Simulation summary

LiAgGa₂Te₄ (I4̄) was studied in HSE06 hybrid DFT (remark: doubtful: it includes the strain energy of another functional's geometry), where its energy of mixing from AgGaTe2 and LiGaTe2 in the I-42d structure equals -1.768 meV/atom.